First-principles data

With harmonic transition-state theory on optB88-vdW//rev-vdW-DF2, we obtain for RhF6* → RhF5* + F* on Rh(111) precovered with 15.9 Zn/nm² (slab area 1.01 × 10⁻¹⁴ cm² per cell) (remark: the same calculation in rev-vdW-DF2 missed its lab check on clean surfaces' barriers; it may split as it lands; may be too fast, as any rise to the separated fragments isn't counted; further bonds break past the saddle) a log10 of the forward rate constant in s⁻¹ (200 °C) of 11.1, a log10 of the forward rate constant in s⁻¹ (300 °C) of 11.5 and a log10 of the forward rate constant in s⁻¹ (400 °C) of 11.8.
Calculations on the reaction Ru(CH2CHCHCH2)(PhEt)* → Ru(PhEt)* + CH2CHCHCH2* on Ru(0001) precovered with 3.8 NH per nm² (1.59 nm² cell, PhEt: ethylbenzene) with harmonic transition-state theory on rev-vdW-DF2 (remark: this method missed its lab check on clean surfaces' barriers; a bond is so stretched that an adsorbate may be little more than its pieces; the barrier may be far too high, as the path may not begin at the reactant's lowest pose; DFT didn't follow the whole path; may be too fast, as any rise to the separated fragments isn't counted) yield a log10 of the forward rate constant in s⁻¹ (200 °C) of 3.4, a log10 of the forward rate constant in s⁻¹ (300 °C) of 5.0 and a log10 of the forward rate constant in s⁻¹ (400 °C) of 6.1.
Calculations on the bond-breaking step (CH3)3CNH2* → CH3C(CH2)(CH3)NH2* + hydrogen adatom on iridium (111) with a preadsorbed CO density of 7.8 nm⁻² (slab area 1.03 × 10⁻¹⁴ cm² per cell) with harmonic transition-state theory on rev-vdW-DF2 (remark: this method missed its lab check on clean surfaces' barriers; the layer rearranges into a higher form than its reference, and a lower one may exist; may be too fast, as any rise to the separated fragments isn't counted) yield a log10 of the forward rate constant in s⁻¹ (200 °C) of 1.4, a log10 of the forward rate constant in s⁻¹ (300 °C) of 3.3, a log10 of the forward rate constant in s⁻¹ (400 °C) of 4.7 and a log10 of the reaction probability per collision from the gas (300 °C, if the layer doesn't block it) of -8.4.